First-principles data

With DD-PBE0 on HSE06 geometries, we obtain for a lutetium-on-hafnium substitution in monoclinic hafnium oxide (charge +1, spin 1, about C1 symmetry, nucleus: Lu with 7 O at 2.15 to 2.35 Å, part of the defect, 2.35 Å from the atom with the most spin) (remark: a lower, rearranged state exists; the isotropic part lacks core polarization) an A_iso(¹⁷⁵Lu) of -19.2 MHz and an anisotropic ¹⁷⁵Lu hyperfine constant b (A∥ = a + 2b) of 2.49 MHz.